DFT results

crystal & symmetry & case & theory & remark & solution energy referenced to the solute's elemental chemical potential [eV] \\
\hline
Hf2TiN2 & C2/m & dilute Ag solute & DFT-r2SCAN & it replaces Ti; with a chemical potential of -0.54 eV for the replaced atom & 2.67 \\
L10 CuNi & P4/mmm, tetragonal & Nb at infinite dilution & DFT-r2SCAN & it replaces Cu; with a chemical potential of 0.0 eV for the replaced atom & -1.31 \\
B2 AlSc & Pm-3m, cubic & Au at infinite dilution & DFT-r2SCAN & it replaces Al; with a chemical potential of -0.76 eV for the replaced atom & -1.23 \\
trigonal CoGeMn & P3m1, trigonal & P at infinite dilution & DFT-r2SCAN & it replaces Ge; with a chemical potential of 0.0 eV for the replaced atom & -0.92 \\